Simulation summary

* a-SiO₂ (4.1 OH/nm²), C atom (in C10H31N5Ta; bonded to 3 H and N; one of 10 alike) of reacted Ta(NMe2)5 (turned into C10H31N5Ta (with H from the slab, on O)), adsorbed at a surface density of 0.69 × 10¹⁴ per cm²: PBEsol ΔSCF on r2SCAN+rVV10 geometries (remark: not checked against measurements; one small patch, and a learned potential made the glass; the surface is metastable, as it has a lower form; other products may be lower) core-level C 1s binding-energy shift (relative to C bonded to 3 H and N in gaseous Ta(NMe2)5) -0.02 eV